formula & case & functional & remark & O K-edge XANES peak height (absolute cross section, peak 1 of 3) [Mb] & O K-edge XAS intensity at the top of peak 2 of 3 (as a cross section) [Mb] & O K-edge absorption cross section at the 3rd of 3 peaks [Mb] \\
\hline
amorphous In-Ga mixed oxide with a molar In-to-Ga ratio of 1:5 & O atom (neighbours Ga at 1.90 Å (which has 4 O), Ga at 1.93 Å (4 O), Ga at 1.98 Å (4 O); 3.88 Å from the defect) at an O vacancy (charge +2; the missing O was bonded to 3 Ga; nearest metals Ga at 2.0 Å, Ga at 2.1 Å, Ga at 2.5 Å, In at 3.0 Å and Ga at 3.3 Å), spectral broadening 1 eV, measured ZnO peak used as the energy calibration standard & r2SCAN with a full core hole & not checked against measurements; a learned potential made the glass & 1.55 & 0.89 & 0.99 \\